DFT results

At the r2SCAN+SOC level, Si on the As site in AsGa3P2 in Pmn21 (site fraction 1/4) shows a computed largest eigenvalue gap in the neighborhood of the Fermi level of 1.157 eV and a computed energy separation between the highest filled and lowest empty states of 0.000 eV.
According to HSE12, a neutral Pt antisite on the Te site in PtSTe in C2/m (periodic cell with 36 atoms) has a density of states N(E) averaged over approximately EF ± 0.4 eV of 0.108 states/eV per atom.
According to MS-B86bl, Lu on the Y site (14-fold site) in IrMg3Y4 in P4/mmm (site fraction 1/16) (remark: doubtful: it includes the strain energy of another functional's geometry) has a substitution energy of 0.13 eV.
According to DFT (PBEsol), lithium iron dioxide in Cmcm has a density of states N(E) averaged over approximately EF ± 0.4 eV of 0.606 states/eV per atom.
According to PBEsol+DMFT, In on the Mn site in cubic perovskite thallium manganese trichloride (site fraction 1/6) has a largest long-lived d-shell local moment in the paramagnetic state of 4.850 μB and a highest instantaneous on-site magnetic moment of the d electrons of 4.865 μB.
According to r2SCAN meta-GGA, ordered Cu2Si0.75Ge0.25 in I4mm has an enthalpy of formation of 0.06 eV per atom.
According to GW (G₀W₀@r2SCAN), P on the S site in Cs2PdS2 in Immm (site fraction 1/14) has a computed largest eigenvalue gap in the neighborhood of the Fermi level of 1.298 eV and a computed energy separation between the highest filled and lowest empty states of 1.298 eV.
At the r2SCAN meta-GGA level, the (100) Ge2PbSr2 surface in Cmmm (film 6.0 angstroms in thickness) shows an E_vac − EF of 3.34 eV.
At the DFT-LDA level, the (11-20) GeNTi2 surface in R-3m (film 4.5 angstroms in thickness) shows a density of states N(E) averaged over approximately EF ± 0.2 eV of 0.802 states/eV per atom.
According to MACE-MPA-0 (machine-learned potential), the (100) Ca5LaN4 surface in C2/m (film 22.7 angstroms in thickness) has a surface energy γ of 0.45 J/m^2.
According to MACE-MPA-0 (machine-learned potential), a neutral Pd antisite on the Ta site in Cu4PdTa in F-43m (24-atom simulation cell, with respect to the elemental phases) has a formation enthalpy of 0.36 eV.
According to OFR2, W substituting for Ti (site 2 of 2) in ZrTi4N2 in R-3m (1 in 16) (remark: doubtful: it includes the strain energy of another functional's geometry) has a substitution energy of 1.72 eV.
At the DFT (PBEsol) level, a neutral missing Yb atom in GeMgYb in Pnma (periodic cell with 24 atoms) shows a density of states N(E) averaged over approximately EF ± 0.4 eV of 4.502 states/eV per atom.
According to SevenNet-0 (machine-learned potential), Cu2F8Ti in P-3m1 has a second-order elastic constant C11 of 66.02 GPa, a second-order elastic constant C12 of 132.4 GPa, a second-order elastic constant C13 of 72.21 GPa, a second-order elastic constant C33 of 174.7 GPa, a second-order elastic constant C44 of 23.61 GPa and a highest Gamma-point phonon wavenumber of the calculated cell of 588.3 cm⁻¹.
At the DFT-LDA level, the (10-11) dilithium hexafluorozirconate surface in P-31m (film 12.6 angstroms in thickness) shows an ionisation energy of 9.94 eV.
At the DFT (PBEsol) level, ordered Sn0.25Si0.75O2 in P3 shows an atomic volume of 17.6 A^3/atom.